First-principles data

fluorinated (-111) facet of m-HfO2 (θ_F = 18.3 nm⁻²), O atom (bonded to H and O) of intact adsorbed H2O2, surface coverage 0.76 nm⁻² | r2SCAN ΔSCF on r2SCAN+rVV10 geometries (remark: its lab check passed, but had no case like this; the surface is metastable, as it has a lower form; a bond of the surface opens; less sure, as electrons probably drifted into a level that the hole pulls down) | BE(O 1s) relative to E_vac of the surface prior to adsorption (single-line experimental calibration): 541.45 eV | O 1s CLS relative to the substrate component: 3.61 eV | final-state term of ΔEB(O 1s) relative to the substrate peak: 1.74 eV
LaAlO3 in non-crystalline form, reaction Al-O + CH3OH → Al-OCH3 + H-O of one molecule with one Al-O bond, after reaction, 1.72 Å bond chosen as representative, attacked AlO_4 site, leaving O bound to 1 Al and 2 La at 127° and 127° to the reacting bond | r2SCAN+rVV10 (remark: a learned potential made the glass; other bonds change too; the molecule splits at another bond first; the attacked bond doesn't fully break) | Bader effective charge of the Al being attacked: 2.50 e | AIM charge on the departing oxygen atom: -1.44 e | partial charge (Bader) on the molecule's O: -1.34 e | QTAIM charge of the transferred H atom: 0.58 e
gaseous GaH3(OH2), name: aquatrihydridogallium | binary-encounter-Bethe (BEB) theory on G0W0 levels//ωB97X-D3(BJ) (remark: not checked against measurements) | electron energy at the peak of the ionisation cross section: 77 eV
Ce-doped monoclinic ZrO2 (P21/c) with 12.5% of cation sites substituted, polar-phase (001) in-plane lattice, ε∥ = +2%, this phase in its lowest-energy epitaxial orientation, single quasirandom Zr28Ce4O64 supercell | DFT-PBEsol (remark: not checked against measurements) | film energy relative to the polar orthorhombic phase (Pca2_1) film: -59.5 meV per formula unit
reaction Hf(CH3)Cp2* → Hf(CH3)(Cp)* + (Cp)* on Hf/N-terminated HfN(100) | optB88-vdW//rev-vdW-DF2 (remark: this method puts whole depositions too far uphill) | energy change of the surface reaction, each species adsorbed on its own: -0.81 eV
gas-phase ligand exchange between Ta(CH3)3Br2 and Al(CH3)3 to form Ta(CH3)4Br and Al(CH3)2Br | ωB97M-V//ωB97X-D3(BJ) (remark: not checked against measurements) | enthalpy of reaction at 298 K: 13.0 kJ mol⁻¹ | Gibbs free energy change for the reaction at 100 °C and 1 bar: 5.5 kJ mol⁻¹ | Gibbs free energy change for the reaction at 200 °C and 1 bar: 3.2 kJ mol⁻¹ | Gibbs free energy change for the reaction at 300 °C and 1 bar: 0.9 kJ mol⁻¹ | Gibbs free energy change for the reaction at 400 °C and 1 bar: -1.5 kJ mol⁻¹
Cl substituted at Si sites of the B20 CoSi(001)/Ru(0001) coincidence interface, Si site, d = 1.6 Å from interface, 0.96 nm²/solute atom, surface cells 5:15, twist θ = 11.6°, ε(Ru) = 2.5% and -1.4% | DFT-r2SCAN (remark: not checked against measurements; an idealized interface, with no sites tried inside the Ru; r2SCAN probably overstates its magnetism; may not be fully relaxed; the host has moments that may be an artifact; the interface was relaxed in a higher electronic state) | energy of the segregated solute minus that of the solute on a substitutional site in bulk CoSi: -1.60 eV
amorphous Ga-Zn oxide (Ga:Zn = 1:1), Zn atom (bonded to 4 O; 3.10 Å from the defect) at interstitial H (charge +1; as a hydroxyl; nearest metals Ga at 2.4 Å, Ga at 2.5 Å, Zn at 2.8 Å, Zn at 2.8 Å and Ga at 3.0 Å) | DFT-r2SCAN (remark: such values missed their lab check; a learned potential made the glass) | ⁶⁷Zn quadrupolar coupling constant C_Q: 5.8 MHz | asymmetry parameter of the nuclear quadrupole interaction: 0.50
low-cristobalite SiO2 (101) facet terminated by single silanols at 4.9/nm², O atom (in C7H9MgO3; bonded to C and O; one of 2 alike) of the adsorbed product of the step O-Mg(EtCp)* + O3 → O-Mg(EtCpO3)* (earlier: Mg(EtCp)2 binds at O-H and loses EtCp as EtCpH), surface coverage 0.61 nm⁻² | PBEsol ΔSCF on r2SCAN+rVV10 geometries (remark: its lab check passed, but had no case like this; the product may have lower forms; less sure, as electrons probably drifted into a level that the hole pulls down) | BE(O 1s) relative to E_vac of the surface prior to adsorption (single-line experimental calibration): 538.07 eV | O 1s CLS relative to the substrate component: 0.13 eV
amorphous In-Ga-Zn oxide (In:Ga:Zn = 1:2:1), Zn atom (bonded to 5 O; 3.26 Å from the defect) at an O vacancy (charge +2; the missing O was bonded to 1 In, 1 Ga and 1 Zn; nearest metals Zn at 2.5 Å, In at 2.8 Å, Ga at 2.9 Å, Ga at 3.2 Å and Zn at 3.3 Å) | HSE06 on r2SCAN geometries (remark: such values missed their lab check; a learned potential made the glass) | ⁶⁷Zn quadrupolar coupling constant C_Q: 21.8 MHz
hafnium in P6_3/mmc, under (0001)[1-100] shear, all other stress components relaxed | RPBE (remark: the same calculation in r2SCAN missed its lab check) | theoretical shear strength at the first true-stress peak: 5.55 GPa
an O vacancy near the interface of Al2O3 on cation-terminated In0.5Ga0.5As(001), 1.0 Å into the amorphous Al2O3 from interface 1, the upper cation-terminated (001) face of In0.5Ga0.5As against Al2O3, total charge +2, reaction: H in the O vacancy + H on a nearby anion → the vacancy + H2 | HSE06 + transition-state theory with a kT/h prefactor (remark: one path at one site in one model; not checked against measurements) | log10 of the ZPE-corrected forward rate constant in s⁻¹ at 125 °C: 5.1 | log10 of the ZPE-corrected forward rate constant in s⁻¹ at 400 °C: 8.5 | decadic logarithm of the ZPVE-corrected rate constant of the reverse reaction in s⁻¹ at 125 °C: 9.2 | decadic logarithm of the ZPVE-corrected rate constant of the reverse reaction in s⁻¹ at 400 °C: 10.9
ZnTe (F-43m) with 6.25% of the Zn atoms replaced by Li (1.1×10²¹ cm⁻³), periodic impurity array (q = 0), undoped r2SCAN+rVV10 latt. params., w/o SOC | LAK on r2SCAN geometries (remark: the same calculation in HSE06 missed its lab check) | theoretical change in Eg with doping (host-like valence edge to host-like conduction edge): 0.077 eV
tungsten carbide in P-6m2, substitutional bismuth on the tungsten site (Bi_W) | RPBE on r2SCAN geometries (remark: not checked against measurements) | solution energy of Bi relative to bulk Bi and bulk W: 8.15 eV
amorphous indium gallium zinc oxide with an atomic ratio of In:Ga:Zn = 4:1:1, In atom (bonded to 4 O and 1 H; to 5 O without the defect; 1.87 Å from the defect) at an O vacancy holding one H (charge -1; as H on metal; the missing O was bonded to 2 In, 1 Ga and 1 Zn; nearest metals In at 1.7 Å, Ga at 1.8 Å, Zn at 2.3 Å, In at 2.5 Å and Zn at 3.8 Å) | DFT-r2SCAN (remark: not checked against measurements; a learned potential made the glass; metals trap two of the electrons, and in HSE06 such forms are almost never as stable as charge +1; without the cell's charged background, about 0.2 eV higher per unit of positive charge; with the core hole its sign may differ) | initial-state In 1s core-level binding energy shift relative to the In average in the defect-free film: 0.28 eV | initial-state ΔBE(In 1s) vs. the same atom without the defect: -0.08 eV
reaction Ru(acac)2(CO)2* → Ru(acac)2(CO)* + CO* on Ru(0001) precovered with 5.0 CH3 per nm², 1.59 nm² cell, acac: acetylacetonate | harmonic transition-state theory on r2SCAN+rVV10//rev-vdW-DF2 (remark: the same calculation in rev-vdW-DF2 missed its lab check on clean surfaces' barriers; any barrier to entering the layer is left out; may be too fast, as any rise to the separated fragments isn't counted) | log10 of the reactive sticking coefficient at 300 °C, neglecting site blocking by the layer: 0.0